| crystal | case | functional | remark | quadrupole coupling eQVzz/h of ²⁷Al [MHz] | net spin on the atom (in its Voronoi cell) [electrons] |
|---|---|---|---|---|---|
| corundum (aluminium oxide) | (Ga(Al)–Hf(Al)) defect complex, charge 0, spin 1/2, about C3 symmetry, nucleus: Al with 6 O at 1.84 to 1.99 Å, 3.37 Å from the atom with the most spin, mean of 3 alike | PBEsol on HSE06 geometries | this charge is never the stable one | -2.96 | 0.002 |